First-principles data

decomposition of adsorbed Al(CH3)3 to adsorbed Al(CH3)2 and CH3 over the molybdenum (110) surface with 7.1 preadsorbed CH3 per square nanometer, 1.12 nm² cell | harmonic transition-state theory on r2SCAN+rVV10//rev-vdW-DF2 (remark: the same calculation in rev-vdW-DF2 missed its lab check on clean surfaces' barriers; the layer rearranges into a higher form than its reference, and a lower one may exist; getting through the layer probably has a higher barrier; may be too fast, as any rise to the separated fragments isn't counted) | log10 of the forward rate constant in s⁻¹ (200 °C) 4.0 | log10 of the forward rate constant in s⁻¹ (300 °C) 5.1 | log10 of the forward rate constant in s⁻¹ (400 °C) 5.8 | log10 of the reaction probability per collision from the gas (300 °C, if the layer doesn't block it) -6.7
reaction C5H6* → C5H5* + H* on the Ru(0001) surface | harmonic transition-state theory on rev-vdW-DF2 (remark: this method missed its lab check on barriers) | log10 of the forward rate constant in s⁻¹ (200 °C) 11.5 | log10 of the forward rate constant in s⁻¹ (300 °C) 11.9 | log10 of the forward rate constant in s⁻¹ (400 °C) 12.1 | log10 of the backward rate constant in s⁻¹ (300 °C, per site at unit coverages) 4.4 | log10 of the reaction probability per collision from the gas (300 °C) 0.0